Simulation summary

[DFT (r2SCAN)] Sr2RuTaO6 in Fm-3m: average QTAIM atomic volume of Sr = 16.1 Å3, average QTAIM atomic volume of Ru = 11.1 Å3, average QTAIM atomic volume of Ta = 8.8 Å3, average QTAIM atomic volume of O = 12.4 Å3